DFT results

When InYTe3 (#36) is calculated with HSE06 hybrid DFT, the computed least direct gap is 1.44 eV.
We ran HSE06 hybrid DFT on Zn3Sr2As2O2 (#139) and found that its computed least direct gap is 1.56 eV.
When LuRbSe2 (#166) is calculated with HSE06 hybrid DFT, the computed least direct gap is 3.61 eV.
When Zn2K4Cs2O5 (#136) is calculated with HSE06 hybrid DFT, the computed least direct gap is 3.11 eV and the computed band gap with spin-orbit coupling is 3.08 eV.
When ZnCu2SiSe2S2 (#5) is calculated with HSE06 hybrid DFT, the computed least direct gap is 2.05 eV, the density is 4.64 g/cm³ and the energy above competing phases is 11 meV/atom.
When SrSiO3 (P212121) is calculated with HSE06 hybrid DFT, the computed least direct gap is 6.61 eV.
We ran HSE06 hybrid DFT on PbTm2Se4 (Pnma) (remark: 4f levels left out) and found that its computed least direct gap is 2.66 eV and its computed band gap with spin-orbit coupling is 2.18 eV.
We ran HSE06 hybrid DFT on Ba2BeN2 (I4/mmm) and found that its computed least direct gap is 1.71 eV and its computed band gap with spin-orbit coupling is 1.65 eV.
We ran HSE06 hybrid DFT on PdLaNaO3 (#2) and found that its computed least direct gap is 3.47 eV.
We ran HSE06 hybrid DFT on PbS3 (#11) and found that its computed least direct gap is 0.69 eV and its computed band gap with spin-orbit coupling is 0.60 eV.
When In2ZnGeN4 (#121) is calculated with HSE06+D3, the computed least direct gap is 1.69 eV, the computed band gap with spin-orbit coupling is 1.69 eV, the density is 6.76 g/cm³ and the energy above competing phases is 50 meV/atom.
When InCdAsTe (#160) is calculated with HSE06 hybrid DFT, the computed least direct gap is 0.37 eV and the computed band gap with spin-orbit coupling is 0.13 eV.
We ran r²SCANh on wurtsalt ZrZnN2 (#156) and found that its computed least direct gap is 3.85 eV, its computed band gap with spin-orbit coupling is 3.17 eV, its density is 6.27 g/cm³ and its energy above competing phases is -60 meV/atom.
We ran HSE06 hybrid DFT on Cd3TeSe2 (#9) and found that its computed least direct gap is 1.45 eV and its computed band gap with spin-orbit coupling is 1.26 eV.
We ran HSE06 hybrid DFT on AgPtPS2 (P21/c) and found that its computed least direct gap is 2.13 eV, its computed band gap with spin-orbit coupling is 1.82 eV, its density is 6.31 g/cm³ and its energy above competing phases is 89 meV/atom.
We ran r²SCANh on Sr2GeO4 (#14) and found that its computed least direct gap is 5.42 eV, its density is 4.99 g/cm³ and its energy above competing phases is -51 meV/atom.